Relaxed structures from a DFT study of B on Si's site next to interstitial Cu in SiO2 (P3221)

They can include metastable forms and reference structures, such as a clean host or a free molecule. Learned potentials proposed many of the starting structures, and made any amorphous part.

A periodic cell (BCuO96Si47, charge -2), relaxed in HSE06:
145
Lattice="-12.2981 4.2602 0 -2.4596 -12.7805 0 7.3788 4.2602 10.8321" pbc="T T T"
Si -13.434 -6.243 0.013
Si -3.578 -6.206 0.03
Si -8.596 2.226 0.034
Si -1.163 -2.089 0.06
O -4.568 -10.344 0.608
O -11.963 -6.008 0.606
O -7.124 -6.049 0.561
O -9.541 -1.799 0.621
O -4.657 -1.758 0.646
O -7.142 2.493 0.649
O -2.172 -5.932 0.771
O -12.025 2.349 0.754
O -4.624 2.05 1.025
O -4.634 -6.722 1.128
O -7.09 -2.584 1.09
O -2.108 -10.975 1.215
O -12.02 -2.473 1.15
O -2.224 -2.518 1.192
O -9.55 1.717 1.223
O -9.513 -6.694 1.25
Si -6.121 -6.485 1.719
Si -3.592 -10.764 1.804
Si -10.979 -6.45 1.814
Si -8.516 -2.273 1.777
Si -3.672 -2.227 1.829
Si -6.044 2.088 1.755
Si -1.136 -6.491 1.878
Si -10.985 1.933 1.91
O -6.554 -7.881 2.41
O -6.435 0.68 2.445
O -1.671 -7.886 2.478
O -11.558 -7.82 2.46
O -9.035 -3.605 2.489
O -4.234 -3.547 2.543
O -1.608 0.636 2.488
O 0.877 -3.692 2.626
O -8.356 -1.054 2.812
O -3.575 -9.614 2.939
O -6.062 -5.37 2.896
O -10.997 -5.3 2.94
O -3.553 -1.06 2.93
O -6.01 3.185 2.937
O 1.394 -1.14 2.994
O -1.017 -5.419 3.07
Si -7.502 -8.473 3.561
Si -2.611 -8.517 3.624
Si -10.067 -4.154 3.616
Si -5.19 -4.246 3.643
Si -7.429 0.024 3.551
Si -2.58 0.018 3.615
Si -9.973 4.277 3.617
Si -0.082 -4.312 3.778
O -8.419 -7.324 4.199
O -10.994 -2.989 4.159
O -8.375 1.168 4.186
O -3.503 1.178 4.241
O -3.516 -7.376 4.302
O -1.058 -3.138 4.312
O 1.355 1.085 4.324
O -6.168 -3.191 4.357
O -6.566 -0.645 4.729
O -8.982 3.654 4.726
O -4.121 3.67 4.73
O -1.717 -9.206 4.768
O -9.186 -4.883 4.768
O -4.236 -4.906 4.765
O -1.692 -0.648 4.78
O 0.782 -4.875 4.997
Si -3.681 -6.251 5.446
Si -8.579 -6.228 5.365
Si -8.498 2.259 5.367
Si -3.594 2.303 5.39
Si -6.203 -2.027 5.5
Si -1.162 -2.014 5.462
Si 1.284 2.231 5.453
Si 1.337 -6.316 5.595
O -9.294 -2.125 5.641
O -4.676 -1.851 6.034
O -7.149 -5.954 6.057
O 0.275 -1.735 6.12
O -7.058 2.486 6.051
O -2.147 2.532 6.054
O 2.735 2.468 6.099
O 0.016 -7.152 6.182
O -2.306 -5.931 6.196
O -4.728 -6.789 6.55
O 2.761 -2.492 6.486
O -4.592 1.807 6.55
O -7.091 5.935 6.494
O -2.207 -2.499 6.588
O 0.277 1.757 6.621
O -7.143 -2.348 6.739
Si -1.147 -6.599 7.118
Si -6.159 -6.486 7.208
Si -3.674 -2.273 7.214
Si 1.328 -2.306 7.22
Si -8.78 -2.132 7.206
Si 3.791 1.946 7.199
Si -6.048 1.996 7.205
Si -1.189 1.992 7.239
O 1.68 -5.817 7.347
O 3.292 0.561 7.84
O -1.787 -7.865 7.897
O -4.153 -3.651 7.909
O 0.819 -3.64 7.863
O -6.505 0.614 7.862
O -1.736 0.616 7.854
O -4.227 4.923 7.861
O 3.267 -7.842 7.952
O -0.603 -5.476 8.146
B 0.862 -5.036 8.239
O -3.623 -1.12 8.336
O -6.054 -5.385 8.376
O 3.841 -5.276 8.369
O 1.45 -1.176 8.373
O 3.952 3.026 8.372
O -6.004 3.1 8.377
O -1.14 3.1 8.409
Si 2.393 -8.599 9.048
Si -5.117 -4.262 9.046
Si -7.475 0.033 9.02
Si -2.639 -0.047 9.03
Si 2.349 -0.021 9.011
Si -5.08 4.231 9.036
Si -0.211 4.249 9.047
Cu -1.131 -3.848 9.276
O 1.418 1.156 9.602
O 1.191 -5.095 9.657
O -6.032 -3.131 9.716
O 3.984 -3.017 9.68
O -3.578 1.099 9.677
O -1.165 5.353 9.724
O -6.041 5.286 9.762
O 1.367 -7.677 9.858
O -4.089 3.611 10.142
O -4.222 -4.936 10.208
O -1.716 -0.689 10.16
O -6.574 -0.61 10.197
O 3.277 -0.566 10.214
O 5.838 3.543 10.165
O 0.743 3.617 10.183
Si 1.394 -6.291 10.678
Si -1.218 -2.188 10.712
Si -3.617 2.227 10.821
Si 1.291 2.232 10.794

A periodic cell (BCuO96Si47), relaxed in HSE06:
145
Lattice="-12.2981 4.2602 0 -2.4596 -12.7805 0 7.3788 4.2602 10.8321" pbc="T T T"
Si -6.112 -10.511 0.042
Si -8.52 -6.265 0.003
Si -3.603 -6.273 0.019
Si -1.233 -2.077 0.015
Si -10.973 -1.997 0.004
O -4.619 -10.336 0.613
O -7.057 -6.028 0.635
O -4.645 -1.704 0.649
O -11.97 -6.005 0.686
O -2.151 -5.997 0.652
O -9.528 -1.759 0.668
O -12.1 2.505 0.664
O -7.121 2.51 0.682
O -2.146 -11.109 1.008
O -9.6 1.824 1.052
O -9.505 -6.761 1.179
O -4.607 -6.75 1.188
O -11.988 -2.487 1.155
O -7.075 -2.509 1.152
O -2.244 -2.538 1.157
O -4.645 1.851 1.232
Si -3.559 -10.826 1.733
Si -10.958 -6.522 1.825
Si -6.075 -6.524 1.812
Si -1.139 -6.499 1.802
Si -8.517 -2.259 1.819
Si -3.68 -2.241 1.821
Si -11.014 2.022 1.769
Si -6.119 2.061 1.855
O -1.648 -7.879 2.447
O -4.226 -3.61 2.446
O -11.506 0.641 2.437
O -1.624 0.586 2.408
O -11.487 -7.897 2.469
O -6.599 -7.903 2.452
O -9.024 -3.636 2.477
O -6.573 0.668 2.525
O -3.452 -9.698 2.881
O 1.374 -1.126 2.929
O -10.869 -5.416 2.998
O -6.032 -5.416 2.983
O -1.078 -5.374 2.953
O -8.423 -1.138 2.971
O -3.536 -1.127 2.97
O -6.059 3.196 3.007
Si -7.52 -8.489 3.642
Si -2.58 -8.539 3.581
Si -9.957 -4.257 3.636
Si -5.097 -4.277 3.625
Si -0.146 -4.234 3.598
Si -2.569 0.006 3.584
Si -9.984 4.252 3.6
Si -7.501 -0.011 3.654
O -3.541 -7.431 4.246
O -10.916 -3.116 4.247
O -1.084 -3.1 4.244
O 1.357 1.116 4.241
O -3.49 1.17 4.196
O -8.365 -7.314 4.344
O -6.031 -3.17 4.318
O -8.463 1.102 4.308
O -1.653 -9.16 4.745
O -4.101 -4.911 4.719
O 0.775 -4.872 4.758
O -9.033 -4.838 4.826
O -6.582 -0.664 4.81
O -1.662 -0.611 4.763
O -9.068 3.615 4.763
O -4.117 3.635 4.771
Si -3.598 -6.285 5.386
Si 1.283 -6.254 5.398
Si -1.168 -1.997 5.421
Si -3.595 2.246 5.388
Si 1.303 2.238 5.396
Si -8.537 2.253 5.432
Si -8.477 -6.195 5.498
Si -6.094 -2.051 5.477
O -2.14 -6.042 6.024
O 2.775 2.448 6.015
O 0.294 -1.765 6.058
O -9.571 -1.735 6.059
O -7.08 2.518 6.063
O -2.154 2.484 6.06
O -7.065 -5.889 6.209
O -4.661 -1.85 6.159
O -4.621 1.708 6.509
O 0.301 -6.767 6.568
O -4.605 -6.747 6.551
O -7.149 -2.539 6.602
O -2.172 -2.492 6.571
O 2.76 -2.482 6.603
O 0.309 1.772 6.575
O -7.055 6.073 6.631
Si -1.158 -6.52 7.208
Si 1.294 -2.251 7.223
Si -8.59 -2.224 7.227
Si -6.047 2.005 7.19
Si -1.147 2.005 7.224
Si 3.751 1.981 7.203
Si -5.975 -6.384 7.311
Si -3.609 -2.326 7.3
O -1.664 -7.903 7.854
O 3.139 -7.845 7.926
O 0.788 -3.635 7.866
O -1.647 0.627 7.883
O 3.26 0.602 7.864
O -6.594 0.653 7.867
O -4.008 -3.7 7.984
O -4.076 5.034 7.972
O -5.897 3.147 8.314
O -1.073 -5.403 8.365
O 3.82 -5.371 8.378
O -5.766 -5.257 8.443
O -3.524 -1.135 8.395
O 1.356 -1.127 8.379
O -1.091 3.141 8.367
O 3.724 3.123 8.356
Si 2.155 -8.52 9.029
Si -0.15 -4.261 9.019
B -4.805 -4.238 9.029
Si -7.49 -0.013 9.027
Si -2.588 -0.003 9.034
Si 2.315 -0.01 9.024
Si -5.018 4.283 9.03
Si -0.158 4.283 9.014
Cu -7.374 -4.355 9.291
O -5.761 -3.195 9.601
O -1.067 5.441 9.642
O 3.882 -3.166 9.734
O -1.072 -3.122 9.675
O -3.515 1.149 9.676
O 1.407 1.147 9.673
O -6.049 5.337 9.695
O 1.253 -7.429 9.757
O -4.052 -4.794 10.105
O -6.519 -0.708 10.103
O 5.636 3.578 10.128
O 0.796 -4.887 10.17
O 3.247 -0.655 10.17
O -1.658 -0.621 10.199
O -4.109 3.647 10.196
O 0.76 3.64 10.176
Si -5.963 -2.079 10.75
Si 1.291 2.271 10.822
Si -1.169 6.606 10.763

A periodic cell (BCuO96Si47), relaxed in HSE06:
145
Lattice="-12.2981 4.2602 0 -2.4596 -12.7805 0 7.3788 4.2602 10.8321" pbc="T T T"
Si -6.129 -10.505 0.038
Si -3.616 -6.275 0.016
Si -10.987 -1.997 0.001
Si -1.228 -2.036 0.007
O -4.634 -10.341 0.606
O -7.075 -6.033 0.628
O -2.162 -6.003 0.644
O -4.646 -1.72 0.639
O -12.093 2.54 0.65
O -11.997 -6.029 0.677
O -9.541 -1.762 0.664
O -7.129 2.498 0.678
O -2.17 -11.126 1.021
O -9.61 1.814 1.065
O -9.524 -6.769 1.169
O -4.622 -6.745 1.185
O -12 -2.487 1.155
O -7.084 -2.503 1.156
O -2.23 -2.526 1.156
O -4.654 1.843 1.23
Si -3.584 -10.832 1.735
Si -10.977 -6.533 1.816
Si -6.091 -6.521 1.806
Si -1.154 -6.504 1.796
Si -8.53 -2.257 1.817
Si -3.673 -2.247 1.811
Si -11.033 2.031 1.762
Si -6.127 2.055 1.852
O -1.659 -7.887 2.438
O -4.218 -3.619 2.437
O 0.751 -3.61 2.42
O -1.656 0.59 2.422
O -11.498 -7.907 2.469
O -6.612 -7.899 2.451
O -9.037 -3.635 2.475
O -6.583 0.662 2.521
O -3.477 -9.695 2.875
O -1.105 -5.379 2.947
O 1.362 -1.133 2.938
O -10.883 -5.421 2.983
O -6.048 -5.407 2.972
O -8.441 -1.136 2.971
O -3.557 -1.134 2.966
O -6.068 3.192 3.003
Si -7.531 -8.492 3.638
Si -2.597 -8.541 3.571
Si -9.974 -4.263 3.626
Si -5.104 -4.273 3.613
Si -0.177 -4.232 3.584
Si -7.517 -0.007 3.649
Si -2.599 -0.001 3.593
Si -9.998 4.249 3.601
O -3.55 -7.423 4.23
O -10.942 -3.127 4.234
O -1.116 -3.107 4.245
O 1.342 1.116 4.235
O -3.527 1.155 4.214
O -8.379 -7.32 4.342
O -6.035 -3.159 4.301
O -8.473 1.109 4.302
O -1.678 -9.163 4.742
O -4.125 -4.911 4.719
O 0.749 -4.876 4.738
O -9.05 -4.843 4.82
O -6.596 -0.656 4.807
O -1.694 -0.62 4.772
O -9.083 3.62 4.77
O -4.126 3.632 4.765
Si -3.616 -6.286 5.378
Si 1.244 -6.261 5.378
Si -1.199 -2.008 5.426
Si -3.614 2.246 5.395
Si 1.284 2.236 5.391
Si -8.553 2.254 5.432
Si -8.494 -6.2 5.493
Si -6.108 -2.046 5.464
O -2.165 -6.036 6.026
O -9.611 -1.742 6.044
O 2.756 2.45 6.009
O 0.264 -1.776 6.061
O -7.101 2.516 6.073
O -2.168 2.478 6.057
O -7.082 -5.896 6.212
O -4.688 -1.853 6.172
O -4.623 -6.767 6.536
O -4.637 1.731 6.529
O 0.27 -6.773 6.553
O -7.186 -2.534 6.574
O -2.203 -2.51 6.575
O 2.737 -2.49 6.593
O 0.293 1.763 6.571
O -7.074 6.075 6.626
Si -1.182 -6.522 7.206
Si 1.274 -2.257 7.219
Si -8.621 -2.201 7.206
Si -6.068 2.014 7.205
Si -1.163 1.994 7.221
Si 3.732 1.989 7.198
Si -5.988 -6.415 7.305
Si -3.637 -2.34 7.31
O -1.69 -7.904 7.851
O 3.141 -7.837 7.938
O 0.775 -3.642 7.867
O -1.67 0.616 7.876
O 3.241 0.613 7.865
O -6.601 0.654 7.878
O -4.09 4.994 7.945
O -4.052 -3.713 7.988
O 3.785 -5.346 8.347
O 3.709 3.142 8.339
O -5.938 3.154 8.334
O -1.085 -5.408 8.366
O -3.542 -1.148 8.403
O 1.344 -1.129 8.37
O -1.101 3.125 8.369
O -5.78 -5.305 8.455
Cu -7.409 -4.178 8.833
Si 2.135 -8.521 9.048
B -4.828 -4.268 9.046
Si -0.168 -4.261 9.019
Si -7.507 -0.019 9.026
Si -2.609 -0.008 9.032
Si 2.3 -0.013 9.02
Si -5.037 4.287 9.032
Si -0.171 4.27 9.015
O -5.792 -3.246 9.62
O 1.229 -7.405 9.732
O 3.868 -3.177 9.741
O -1.092 -3.117 9.662
O -3.533 1.148 9.672
O 1.386 1.134 9.677
O -6.036 5.376 9.684
O -1.086 5.418 9.653
O -4.054 -4.814 10.105
O -6.552 -0.753 10.086
O 5.602 3.598 10.143
O 0.771 -4.876 10.182
O 3.237 -0.66 10.159
O -1.676 -0.619 10.2
O -4.127 3.647 10.196
O 0.76 3.633 10.169
Si -5.995 -2.117 10.752
Si -1.159 -2.007 10.828
Si 1.284 2.264 10.822
Si -1.181 6.587 10.77

A periodic cell (BCuO96Si47, charge -1, net moment 1 μB), relaxed in HSE06:
145
Lattice="-12.2981 4.2602 0 -2.4596 -12.7805 0 7.3788 4.2602 10.8321" pbc="T T T"
Si -13.429 -6.285 0.03
Si -1.131 -2.059 0.04
Si -10.978 -2.026 -0.001
Si -8.557 2.238 0.024
O -7.093 -6.08 0.534
O -4.59 -10.295 0.566
O -9.517 -1.794 0.617
O -4.632 -1.737 0.645
O -7.085 2.512 0.607
O -11.984 -6.062 0.69
O -2.143 -5.983 0.721
O -11.98 2.375 0.709
O -4.61 1.961 1.043
O -4.611 -6.757 1.092
O -7.071 -2.556 1.112
O -2.154 -11.043 1.17
O -9.529 -6.713 1.225
O -11.987 -2.493 1.161
O -2.179 -2.476 1.187
O -9.51 1.792 1.234
Si -6.076 -6.516 1.705
Si -3.627 -10.77 1.763
Si -8.507 -2.26 1.79
Si -3.638 -2.232 1.811
Si -6.038 2.072 1.759
Si -10.978 -6.456 1.892
Si -1.115 -6.5 1.861
Si -10.968 1.969 1.893
O -6.549 -7.898 2.379
O -1.69 0.642 2.438
O -1.651 -7.89 2.473
O -9.03 -3.597 2.491
O -4.158 -3.606 2.461
O -6.498 0.7 2.468
O -11.47 -7.83 2.587
O -11.406 0.602 2.604
O -6.038 -5.377 2.847
O -8.376 -1.061 2.849
O -3.56 -9.629 2.903
O -6.003 3.194 2.917
O -0.998 -5.404 3.031
O -10.947 -5.276 2.978
O -3.572 -1.101 2.956
O 1.378 -1.096 2.971
Si -7.496 -8.469 3.548
Si -2.617 -8.523 3.596
Si -5.133 -4.26 3.567
Si -7.465 0.028 3.587
Si -2.613 0.016 3.602
Si -10.032 -4.112 3.668
Si -9.986 4.268 3.675
Si -0.066 -4.298 3.751
O -3.555 -7.382 4.235
O -8.398 -7.299 4.168
O -6.083 -3.142 4.224
O -3.533 1.168 4.244
O -1.058 -3.128 4.286
O -10.903 -2.942 4.271
O -8.43 1.129 4.263
O 1.344 1.114 4.323
O -4.24 -4.914 4.738
O -6.564 -0.637 4.749
O -4.12 3.678 4.716
O -1.738 -9.182 4.77
O -9.115 -4.85 4.788
O -1.693 -0.632 4.756
O -9.105 3.583 4.839
O 0.792 -4.84 4.979
Si -3.691 -6.274 5.397
Si -8.559 -6.227 5.361
Si -6.081 -2.031 5.401
Si -1.149 -1.996 5.424
Si -3.614 2.305 5.382
Si -8.594 2.19 5.466
Si 1.275 2.259 5.454
Si 1.358 -6.219 5.717
O -9.254 -2.036 5.781
O -4.57 -1.829 5.946
O -7.138 -5.975 6.075
O -2.301 -5.966 6.121
O 0.286 -1.711 6.086
O -7.157 2.449 6.143
O -2.169 2.535 6.051
O 2.728 2.492 6.095
O 0.046 -7.128 6.249
O -4.714 -6.816 6.52
O -4.634 1.827 6.529
O -7.103 5.926 6.456
O 2.673 -2.613 6.589
O -2.143 -2.479 6.61
O 0.272 1.782 6.625
O -6.947 -2.502 6.665
Si -1.188 -6.614 7.106
Si -6.131 -6.513 7.206
Si -8.491 -2.263 7.178
Si -3.633 -2.258 7.175
Si -6.069 1.989 7.233
Si -1.199 2.006 7.228
Si 3.792 1.955 7.179
Si 1.238 -2.281 7.265
O 1.53 -5.591 7.358
O -1.74 0.613 7.824
O 3.284 0.577 7.83
O -1.832 -7.884 7.871
O -8.971 -3.633 7.903
O -4.101 -3.636 7.876
O -6.46 0.582 7.889
O -4.2 4.903 7.871
O 0.517 -3.501 8.029
O -0.765 -5.458 8.174
O 3.957 -5.4 8.342
B 0.701 -4.988 8.261
O -3.622 -1.125 8.322
O -5.989 -5.401 8.366
O 1.405 -1.128 8.379
O 3.977 3.032 8.354
O -6.001 3.092 8.403
O -1.165 3.083 8.427
Si 2.417 -8.593 9.02
Si -5.061 -4.266 9.015
Si -7.435 -0.023 9.024
Si -2.651 -0.026 8.991
Si 2.359 -0.01 9.008
Si -5.071 4.231 9.045
Si -0.225 4.234 9.048
Cu -1.111 -3.799 9.257
O 1.441 1.15 9.64
O 0.996 -5.052 9.71
O -5.972 -3.142 9.7
O 3.966 -3.101 9.658
O -3.561 1.101 9.683
O -6.024 5.314 9.744
O -1.166 5.34 9.742
O 1.401 -7.611 9.766
O -1.702 -0.702 10.103
O -4.104 -4.908 10.153
O -6.542 -0.639 10.219
O 3.306 -0.618 10.165
O -4.09 3.613 10.163
O 0.756 3.619 10.171
O 5.849 3.577 10.159
Si 1.36 -6.28 10.668
Si -1.205 -2.097 10.777
Si 3.829 -1.993 10.819
Si 1.31 2.248 10.808

A periodic cell (BCuO96Si47, charge -2), relaxed in HSE06:
145
Lattice="-12.2981 4.2602 0 -2.4596 -12.7805 0 7.3788 4.2602 10.8321" pbc="T T T"
Si -8.533 -6.256 0.002
Si -1.394 -2.036 0.12
O -2.15 -6.082 0.584
O -12.016 -5.989 0.644
O -9.573 -1.714 0.639
O -4.631 -10.253 0.717
O -7.084 -6.013 0.661
O -7.149 2.507 0.712
O -12.19 2.58 0.654
O -4.67 -1.91 0.768
O -9.669 1.856 1.014
O -2.146 -11.094 1.071
O -7.146 -2.564 1.069
O -4.644 1.768 1.107
O -9.544 -6.735 1.161
O -4.615 -6.714 1.169
O -12.001 -2.496 1.163
O -2.165 -2.795 1.353
Si -11.093 2.089 1.716
Si -3.568 -10.81 1.779
Si -11.006 -6.489 1.79
Si -6.076 -6.526 1.81
Si -1.166 -6.505 1.783
Si -8.554 -2.255 1.765
Si -6.07 2.012 1.795
Si -3.613 -2.351 1.895
O -11.508 -7.874 2.434
O -6.555 -7.932 2.424
O -9.091 -3.622 2.416
O 0.72 -3.559 2.379
O -1.654 -7.865 2.483
O -6.543 0.627 2.475
O -1.622 0.624 2.498
O -4.183 -3.679 2.605
O -3.43 -9.696 2.949
O -1.155 -5.337 2.884
O -8.412 -1.14 2.916
O 1.347 -1.084 2.909
O -10.928 -5.382 2.964
O -6.052 -5.447 3.006
O -3.507 -1.159 2.984
O -5.972 3.13 2.969
Si -0.223 -4.191 3.519
Si -7.476 -8.526 3.609
Si -2.568 -8.53 3.63
Si -9.979 -4.249 3.61
Si -7.488 -0.02 3.607
Si -2.587 -0.006 3.616
Si -9.987 4.272 3.578
Si -5.145 -4.317 3.707
O -1.153 -3.088 4.229
O -8.434 1.118 4.239
O -8.335 -7.351 4.281
O -3.536 -7.426 4.294
O -6.1 -3.191 4.33
O -10.895 -3.102 4.26
O -3.538 1.123 4.266
O 1.415 1.155 4.267
O 0.722 -4.841 4.632
O -8.997 -4.886 4.711
O -9.055 3.606 4.71
O -1.628 -9.133 4.792
O -6.571 -0.662 4.765
O -1.679 -0.602 4.811
O -4.082 3.62 4.759
O -4.237 -4.963 4.866
Si 1.299 -6.163 5.343
Si -8.468 -6.223 5.438
Si -1.207 -2.01 5.427
Si -8.536 2.243 5.384
Si -3.605 2.239 5.426
Si 1.355 2.267 5.437
Si -3.664 -6.332 5.481
Si -6.163 -2.055 5.477
O -9.548 -1.447 5.869
O -7.092 2.503 6.046
O -2.229 -6.029 6.127
O -7.05 -5.922 6.146
O 0.26 -1.807 6.06
O -2.159 2.476 6.09
O 2.79 2.515 6.091
O -4.723 -1.862 6.164
O 0.255 -6.613 6.478
O 2.742 -2.496 6.533
O -7.056 6.002 6.517
O -4.666 -6.878 6.612
O -7.253 -2.496 6.562
O -2.222 -2.505 6.567
O -4.638 1.772 6.573
O 0.315 1.752 6.562
Si -8.762 -2.194 7.096
Si -1.143 -6.486 7.23
Si 1.298 -2.267 7.202
Si -6.094 2.025 7.221
Si -1.123 2.003 7.233
Si -6.041 -6.41 7.33
Si -3.66 -2.329 7.295
Si 3.834 2.049 7.253
O 2.618 -7.694 7.418
O 3.287 0.621 7.819
O -1.597 -7.89 7.883
O 0.807 -3.634 7.885
O -1.646 0.635 7.897
O -6.628 0.657 7.873
O -4.052 -3.692 7.986
O -4.208 5.041 7.993
O 3.721 -5.357 8.285
O 1.39 -1.119 8.328
O -6.013 3.17 8.348
O -1.062 -5.388 8.406
O -5.767 -5.287 8.438
O -3.544 -1.117 8.369
O -1.016 3.133 8.375
O 3.955 3.097 8.42
Si 2.572 -8.513 9.031
Cu -7.522 -4.269 9.037
B -4.839 -4.269 9.032
Si -7.57 -0.068 8.974
Si -2.61 0.004 9.027
Si 2.358 0.001 8.969
Si -0.073 4.266 9.039
Si -0.114 -4.265 9.054
Si -5.152 4.328 9.078
O 1.492 -7.337 9.626
O -5.773 -3.265 9.639
O 1.423 1.123 9.64
O 3.819 -3.211 9.706
O -1.048 -3.107 9.679
O -3.538 1.154 9.671
O -1.019 5.384 9.688
O -6.147 5.365 9.776
O -6.604 -0.783 10.046
O -4.019 -4.827 10.064
O 3.268 -0.675 10.118
O 0.811 -4.868 10.218
O -1.679 -0.619 10.19
O -4.197 3.643 10.19
O 0.847 3.61 10.192
O 5.041 3.448 10.64
Si -6.025 -2.127 10.735
Si 1.344 -6.295 10.798
Si 3.761 -2.041 10.803
Si 1.325 2.209 10.827
Si -3.641 2.28 10.823
Si -1.177 6.587 10.763
